| Crystal | Symmetry | Functional | Result |
|---|---|---|---|
| hexagonal intermetallic MgPd3Au2 | P-62m, no. 189 | r2SCAN | occupation n_4d per Pd atom 9.5; band center ε_4d − EF of occupied Pd states -2.36 eV; occupation n_5d per Au atom 9.8; band center ε_5d − EF of occupied Au states -4.53 eV |
| cubic intermetallic V6AuGa | Pm-3, no. 200 | r2SCAN | occupation n_4p per Ga atom 2.8; band center ε_4p − EF of occupied Ga states -2.93 eV |
| monoclinic actinium iridium hydride AcIrH4 | C2/c, no. 15 | r2SCAN | occupation n_1s per H atom 1.1; centre of gravity of the occupied H 1s states with respect to the top of the valence band -3.55 eV |
| triclinic C13H13N3O2S | P-1, no. 2 | r2SCAN+rVV10 | occupation n_2p per N atom 3.6; centre of gravity of the occupied N 2p states with respect to the top of the valence band -3.46 eV; occupation n_3p per S atom 3.9; centre of gravity of the occupied S 3p states with respect to the top of the valence band -2.46 eV |
| orthorhombic intermetallic Th3Pt4Al4 | Immm, no. 71 | r2SCAN | occupation n_6d per Th atom 2.8; band center ε_6d − EF of occupied Th states -2.99 eV; occupation n_5f per Th atom 0.6; band center ε_5f − EF of occupied Th states -2.32 eV; occupation n_5d per Pt atom 8.9; band center ε_5d − EF of occupied Pt states -4.09 eV |
| tetragonal intermetallic SrCaZn | P4/nmm, no. 129 | r2SCAN | occupation n_3d per Zn atom 10; band center ε_3d − EF of occupied Zn states -7.11 eV |
| monoclinic MgPSe2S | C2/m, no. 12 | r2SCAN+rVV10 | occupation n_3p per P atom 3.0; occupation n_4p per Se atom 4.7; centre of gravity of the occupied Se 4p states with respect to the top of the valence band -2.09 eV; occupation n_3p per S atom 4.8; centre of gravity of the occupied S 3p states with respect to the top of the valence band -2.69 eV |
| tetragonal intermetallic Mg3Ga2Sn | P4/mmm, no. 123 | r2SCAN | occupation n_5p per Sn atom 3.2; band center ε_5p − EF of occupied Sn states -3.29 eV |
| rhombohedral hafnium tin carbide Hf6SnC | R-3, no. 148 | r2SCAN | occupation n_2p per C atom 3.4; band center ε_2p − EF of occupied C states -3.80 eV |
| monoclinic C7H5ClN2O3 | P2_1/c, no. 14 | r2SCAN+rVV10 | occupation n_2p per N atom 3.0; centre of gravity of the occupied N 2p states with respect to the top of the valence band -5.79 eV; occupation n_3p per Cl atom 5.0; centre of gravity of the occupied Cl 3p states with respect to the top of the valence band -2.70 eV |
| monoclinic CsBiP2S6 | P2_1, no. 4 | r2SCAN+rVV10 | occupation n_5p per Cs atom 6.0; centre of gravity of the occupied Cs 5p states with respect to the top of the valence band -6.92 eV; occupation n_6s per Bi atom 2.0; centre of gravity of the occupied Bi 6s states with respect to the top of the valence band -9.82 eV; occupation n_6p per Bi atom 2.1; occupation n_3p per P atom 2.9 |
| orthorhombic intermetallic Zr6AgBi | Fmmm, no. 69 | r2SCAN | occupation n_4d per Zr atom 3.1; band center ε_4d − EF of occupied Zr states -1.22 eV; occupation n_4d per Ag atom 9.7; band center ε_4d − EF of occupied Ag states -5.03 eV; occupation n_6s per Bi atom 1.6; band center ε_6s − EF of occupied Bi states -11.72 eV |
| orthorhombic NaGeSbO5 | Pna2_1, no. 33 | r2SCAN | occupation n_5p per Sb atom 1.1; centre of gravity of the occupied Sb 5p states with respect to the top of the valence band -4.46 eV; occupation n_2p per O atom 5.1; centre of gravity of the occupied O 2p states with respect to the top of the valence band -2.04 eV |
| KGaSi3O8 | P-1 | r2SCAN | occupation n_3p per Si atom 0.9; centre of gravity of the occupied Si 3p states with respect to the top of the valence band -4.38 eV; occupation n_2p per O atom 5.2; centre of gravity of the occupied O 2p states with respect to the top of the valence band -2.49 eV |
| hexagonal intermetallic ThGaAl | P-6m2, no. 187 | r2SCAN | occupation n_6d per Th atom 2.9; band center ε_6d − EF of occupied Th states -2.21 eV; occupation n_5f per Th atom 0.3; band center ε_5f − EF of occupied Th states -1.81 eV; occupation n_4s per Ga atom 0.9; band center ε_4s − EF of occupied Ga states -7.39 eV |
| YRuGa2 | P21/m | r2SCAN | occupation n_4p per Ga atom 2.1; band center ε_4p − EF of occupied Ga states -2.93 eV |
| BaGa2Br6 | R3 | r2SCAN+rVV10 | occupation n_5p per Ba atom 6.0; centre of gravity of the occupied Ba 5p states with respect to the top of the valence band -12.18 eV; occupation n_4s per Ga atom 1.1; centre of gravity of the occupied Ga 4s states with respect to the top of the valence band -6.26 eV; occupation n_4p per Ga atom 1.7; occupation n_4p per Br atom 5.4 |
| Cs4H2BrCl | P2/m | r2SCAN+rVV10 | occupation n_5p per Cs atom 6.0; centre of gravity of the occupied Cs 5p states with respect to the top of the valence band -7.99 eV; occupation n_1s per H atom 1.6; centre of gravity of the occupied H 1s states with respect to the top of the valence band -0.13 eV; occupation n_4p per Br atom 5.8; centre of gravity of the occupied Br 4p states with respect to the top of the valence band -2.07 eV |
| orthorhombic intermetallic Ho5Pd2In4 | Pbam, no. 55 | r2SCAN | occupation n_5p per In atom 2.3; band center ε_5p − EF of occupied In states -2.24 eV |
| tetragonal lanthanum iron silicide LaFe2Si2 | I4/mmm, no. 139 | r2SCAN | occupation n_3p per Si atom 3.1; band center ε_3p − EF of occupied Si states -3.01 eV |
| rhombohedral magnesium germanide MgGe2 | R-3m, no. 166 | r2SCAN | occupation n_4s per Ge atom 1.5; band center ε_4s − EF of occupied Ge states -8.92 eV; occupation n_4p per Ge atom 3.1; band center ε_4p − EF of occupied Ge states -3.73 eV |
| tetragonal magnesium zirconium titanium nitride MgZrTi2N | P4/mmm, no. 123 | r2SCAN | occupation n_4d per Zr atom 3.3; band center ε_4d − EF of occupied Zr states -1.80 eV; occupation n_3d per Ti atom 2.8; band center ε_3d − EF of occupied Ti states -1.62 eV; occupation n_2p per N atom 4.2; band center ε_2p − EF of occupied N states -5.10 eV |
| monoclinic Ca3Cu3(AsO4)4 | C2, no. 5 | r2SCAN+U | occupation n_3d per Cu atom 9.2; centre of gravity of the occupied Cu 3d states with respect to the top of the valence band -3.23 eV; occupation n_4s per As atom 0.5; centre of gravity of the occupied As 4s states with respect to the top of the valence band -8.42 eV; occupation n_4p per As atom 1.2; centre of gravity of the occupied As 4p states with respect to the top of the valence band -4.60 eV |
| monoclinic intermetallic NiPt6Cu | C2/m, no. 12 | r2SCAN | occupation n_3d per Ni atom 8.7; band center ε_3d − EF of occupied Ni states -2.17 eV; occupation n_5d per Pt atom 9.0; band center ε_5d − EF of occupied Pt states -3.52 eV; occupation n_3d per Cu atom 9.7; band center ε_3d − EF of occupied Cu states -2.41 eV |